Simulation summary

## hexagonal Ti2SnB2 (#187)
r²SCAN results
shear modulus: 134 GPa
modulus of elasticity: 316 GPa

## cubic LiAsF6 (#225)
PBE results
shear modulus: 14 GPa
modulus of elasticity: 35 GPa

## monoclinic CaFe2Ge2 (#12)
r²SCAN results
shear modulus: 53.7 GPa
modulus of elasticity: 132 GPa

## tetragonal TiRh5As (#123)
r²SCAN results
shear modulus: 108 GPa
modulus of elasticity: 279 GPa